Computed values

W2STe3 (P-3m1) by DFT (r2SCAN) → computed ε(lowest unoccupied) − ε(highest occupied) 0.087 eV
NaCrSe2 (R3m) by r2SCAN+rVV10 → harmonic mean of the directional hole effective masses 1.167 mₑ, largest on-site spin moment 3.086 Bohr magnetons [observed: NaCrSe2 (R-3m): ordered moment = 2.3 μB (for Cr, neutron diffraction)]
Mn2ZnC (R3m) by DFT (r2SCAN) → near-Fermi-level density of states (DOS, window half-width ≈ 0.2 eV) 0.402 states/eV per atom, average vF 3.357 10⁵ m/s, spin polarization near EF -41.30 %, largest on-site spin moment 2.598 Bohr magnetons
zinc-blende MgSe (F-43m), Re substituting for Mg, 1 in 27 by WC (remark: doubtful: the moment doesn't fit the electron count, so bands are partly filled on this k-mesh) → total magnetic moment per cell 0.894 Bohr magnetons, largest on-site spin moment 0.437 Bohr magnetons
Sr2CaAu (Pnma) by r2SCAN+D3(BJ) → formation energy -0.45 eV/atom
SrCuGe (P213), (001) surface, 12.9 Å film by DFT (r2SCAN) (remark: doubtful: it includes the strain energy of another functional's geometry) → surface energy 0.87 J/m²
MgCu2F8 (I422), zinc substituting for copper, 1/8 substitution by r2SCAN+D3(BJ) → total magnetic moment per cell 1 Bohr magnetons, largest on-site spin moment 0.278 Bohr magnetons
Sr3Ca3Sn10 (C2) by DFT (r2SCAN) → formation energy -0.58 eV/atom
La2IrPd (Fm-3m), (110)-oriented surface, t_film = 7.6 Å by PET-OMAD-S (machine-learned potential) → surface energy 0.87 J/m²
wurtzite-kesterite CZSiS, germanium substituting for silicon, 1/4 substitution by r2SCAN+D3(BJ) (remark: doubtful: it includes the strain energy of another functional's geometry) → substitutional energy 0.99 eV
K2Cu2SiC3 (I4mm) by MS2 (remark: doubtful: it includes the strain energy of another functional's geometry) → formation energy 0.62 eV/atom
Fe6Pd3PtNi4 (P1) by hybrid DFT (HSE06) (remark: doubtful: the cells may be in different spin or electronic states, so their differences needn't come from the stated change) → net magnetization 1.68 μB per atom